When the band of the bend of OH bonded to Si (mixed with the rock of CH3 bonded to C; the higher in wavenumber of 2 such; one mode per cell) at the reacting site after the step O-HfCl3* + tBuOH → O-HfCl2(OtBu)* + HCl (earlier: HfCl4 binds at O-H and loses Cl as HCl) on SiO2(101) (α-cristobalite, 4.9 single silanols/nm²) (1.6 nm² cell) is calculated with DFT-PBEsol (remark: not checked against measurements; the product may have lower forms; rough, from few k-points), the infrared intensity (per cell, summed over both in-plane directions) is 33 km/mol.